Calculated properties

* monoclinic AcLaTl2Se2S2 [No. 10], [010], [100] shear strain component = +2.25%: r²SCAN+SOC strain-induced change in total energy 1.227 meV atom⁻¹, shearing stress 0.547 GPa
* CuPt-type InAlP2, uniaxial [0001] strain of +2%, laterally clamped: DFT (r2SCAN) strain-induced change in total energy 4.308 meV atom⁻¹, σ (uniaxial, tension positive) 3.005 GPa
* hexagonal YTlSSe [No. 187], uniaxial [0001] strain of -3.6%, laterally clamped: DFT-PBEsol strain-induced change in total energy 9.713 meV atom⁻¹, σ (uniaxial, tension positive) -3.368 GPa
* 2H delafossite CuAlO2, -3.6% biaxial strain parallel to (11-20), zero out-of-plane strain: MACE-MPA-0+D3(BJ) (machine-learned potential) strain-induced change in total energy 48.74 meV atom⁻¹, average in-plane stress (tensile positive) -23.85 GPa
* wurtzite SiGe [P63mc], +2.4% biaxial strain in the (0001) plane, other dimensions held: DFT-PBEsol strain-induced change in total energy 15.15 meV atom⁻¹, average in-plane stress (tensile positive) 4.521 GPa
* 9R perovskite BaSiO3, uniaxially strained by -4.5% along [1-100]: r²SCAN+D4 strain-induced change in total energy 19.83 meV atom⁻¹, σ (uniaxial, tension positive) -12.31 GPa
* trigonal ZrP2O6F2 [No. 164], (0001) biaxial strain, ε = +3%: r²SCAN+D3(BJ) strain-induced change in total energy 14.22 meV atom⁻¹, average in-plane stress (tensile positive) 5.764 GPa
* orthorhombic Cu2InGaSe2S2 [No. 42], uniaxially strained by -1.5% along [010]: SevenNet-0 (machine-learned potential) strain-induced change in total energy 1.033 meV atom⁻¹, σ (uniaxial, tension positive) -1.002 GPa
* monoclinic CsTlIn2I4 [No. 10], uniaxially strained by +1% along [010]: DFT-PBEsol strain-induced change in total energy 0.112 meV atom⁻¹, σ (uniaxial, tension positive) 0.082 GPa
* KCuO [I4/mmm], +3% biaxial strain in the (001) plane: DFT-PBEsol strain-induced change in total energy 7.812 meV atom⁻¹, average in-plane stress (tensile positive) 2.003 GPa
* Hg4ZnS5 [I-4m2], +1% uniaxial strain along [100], other dimensions held: Hartree-Fock strain-induced change in total energy 0.787 meV atom⁻¹, σ (uniaxial, tension positive) 0.954 GPa
* tetragonal Ni7Al [No. 139], (100) biaxial strain, ε = +0.75%: hybrid DFT (HSE06) (remark: doubtful) strain-induced change in total energy -1.488 meV atom⁻¹, average in-plane stress (tensile positive) 1.854 GPa